Calculated properties

compound; space group; case; functional; remark; result
VW2GeSi5; I4mm; (110) surface, 9.0 Å film; r2SCAN meta-GGA; -; DOS within ~0.2 eV of EF 0.572 states/eV per atom
Ag3Al; C2/c; (001) face, 7.0 Å slab; DFT (PBEsol); doubtful; DOS within ~0.2 eV of EF 0.433 states/eV per atom
Y2RhSi2; -; film with its surfaces parallel to the (100) planes, with a thickness of about 13 Å, orientation given in the ordered crystal's own axes; r2SCAN meta-GGA; -; DOS within ~0.2 eV of EF 0.624 states/eV per atom
NbMo2Se6; Cm; -; HSEsol; -; DOS within ~0.2 eV of EF 0.305 states/eV per atom
W4Ni3; Cm; (010) face, 6.6 Å slab; r2SCAN meta-GGA; doubtful: the cell's symmetry or starting geometry may have kept it from a lower structure; DOS within ~0.2 eV of EF 1.089 states/eV per atom
TiAu3Zn2; P4/mmm; (110) face, 10.8 Å slab; WC; -; "DOS within ~0.2 eV of EF 0.552 states/eV per atom; maximum local spin moment 1.187 μB"
Au2Ga2Sn; P6_3/mmc; (0001) face, 6.4 Å slab; HSE06 hybrid DFT; doubtful; DOS within ~0.2 eV of EF 0.459 states/eV per atom
CsBiN; C2/m; (010) face, 8.1 Å slab; vdW-DF3-opt2; -; DOS within ~0.2 eV of EF 0.773 states/eV per atom
Mo2RuNi; -; (100) film, about 8 Å thick ({110} on the underlying tetragonal axes), with Ag for the outermost Ni; HSE06 hybrid DFT; -; DOS within ~0.2 eV of EF 0.582 states/eV per atom
PuRu; Pm-3m; (110) face, 4.7 Å slab; WC; doubtful; "DOS within ~0.2 eV of EF 2.803 states/eV per atom; degree of spin polarisation around EF 71.05 %; maximum local spin moment 4.549 μB"
RuCuAl3; I4mm; (110) face, 8.8 Å slab; HSE06 hybrid DFT; doubtful; DOS within ~0.2 eV of EF 0.221 states/eV per atom
RuB2; Pmmn; -; r2SCAN meta-GGA; -; DOS within ~0.2 eV of EF 0.193 states/eV per atom
NbCoP; P-62m; (10-10) face, 5.2 Å slab; HISS; -; DOS within ~0.2 eV of EF 0.631 states/eV per atom
La4YGa5; P4/mmm; (101) face, 14.4 Å slab; r2SCAN meta-GGA; doubtful; DOS within ~0.2 eV of EF 0.573 states/eV per atom
CoPdSi; P4/nmm; (100) face, 3.5 Å slab; BEEF-vdW; -; "DOS within ~0.2 eV of EF 1.116 states/eV per atom; degree of spin polarisation around EF -66.25 %; maximum local spin moment 1.190 μB"
Nb5W3; P4/mmm; -; HSE06 hybrid DFT; -; DOS within ~0.2 eV of EF 0.778 states/eV per atom
Hf3TiAs4; P3m1; (11-20) surface, 9.3 Å film; SOGGA; -; DOS within ~0.2 eV of EF 0.582 states/eV per atom
W2Pt3Pd; Pmm2; -; r2SCAN meta-GGA; -; DOS within ~0.2 eV of EF 0.537 states/eV per atom
TaW5; C2/m; (100) face, 19.0 Å slab; BEEF-vdW; -; DOS within ~0.2 eV of EF 0.570 states/eV per atom
CsVSSe2; P-1; -; DFT (PBEsol); -; "DOS within ~0.2 eV of EF 0.388 states/eV per atom; degree of spin polarisation around EF -46.27 %; modulus of rigidity (Hill average) 9.16 GPa; E_VRH 23.44 GPa; maximum local spin moment 0.429 μB; VRH Poisson's ratio 0.280"
Ni3Cu2Ga; Cmmm; -; OFR2; -; DOS within ~0.2 eV of EF 0.572 states/eV per atom
CaNi2In2; C2/m; -; r²SCAN-L; -; DOS within ~0.2 eV of EF 0.632 states/eV per atom
Fe7Co2; P-3m1; -; DFT-LDA; -; "DOS within ~0.2 eV of EF 0.733 states/eV per atom; degree of spin polarisation around EF 9.03 %; maximum local spin moment 2.527 μB"
Zr3Ru2Si4; C2/m; (010) face, 6.0 Å slab; DFT (PBEsol); -; DOS within ~0.2 eV of EF 0.800 states/eV per atom
Ta2Ru3; I4/mmm; (110) face, 8.9 Å slab; r2SCAN meta-GGA; -; DOS within ~0.2 eV of EF 0.859 states/eV per atom
Sc2PBi; R3m; -; DFT (PBEsol); -; "DOS within ~0.2 eV of EF 0.736 states/eV per atom; ⟨vF⟩ 3.908 10⁵ m/s"
Pt6Ga8Ge; R-3; (10-11) face, 11.8 Å slab; DFT (PBEsol); -; DOS within ~0.2 eV of EF 0.336 states/eV per atom
Ti2Al; P6_3/mmc; (10-10) face, 3.9 Å slab; DFT-LDA; -; DOS within ~0.2 eV of EF 2.239 states/eV per atom
YFe4As2; P4_2/mnm; (100) face, 7.1 Å slab; r2SCAN meta-GGA; -; "DOS within ~0.2 eV of EF 0.541 states/eV per atom; degree of spin polarisation around EF -28.54 %; maximum local spin moment 3.061 μB"
SrAgIn2; R-3m; -; r2SCAN meta-GGA; -; "DOS within ~0.2 eV of EF 0.425 states/eV per atom; ⟨vF⟩ 6.413 10⁵ m/s"
Ag4SnSe5; I4/m; (001) face, 5.5 Å slab; HSE06 hybrid DFT; -; DOS within ~0.2 eV of EF 0.307 states/eV per atom
Nb8Ni; I4/mmm; (110) face, 20.3 Å slab; r2SCAN meta-GGA; -; DOS within ~0.2 eV of EF 1.060 states/eV per atom